Simulation summary

Within r2SCAN+rVV10, Co2PdSe12Ta4 in C2/m is found to have a share of Se p in the states at the Fermi level of 35 %.
Within r2SCAN+rVV10, CoRh2Se4 in C2/m is found to have a share of Se p in the states at the Fermi level of 39 %.
Within r2SCAN+rVV10, CoPt3Se8 in P-3m1 is found to have a share of Se p in the states at the Fermi level of 74 %.